Calculated properties

| Formula | Symmetry | Method | Result |
|---|---|---|---|
| MgO$_{2}$V | C2/m | AM05+SOC | computed E$_{g}$ 0.00 eV |
| MgPbCdSnTe4 | P2/m | r²SCAN | volume per atom 30.6 Å³ per atom |
| AuBaMg$_{2}$ | Cmcm | HSE | E$_{f}$ -0.46 eV/atom |
| Ca$_{2}$MgPd$_{2}$ | Immm | HSE | computed E$_{g}$ 0.00 eV |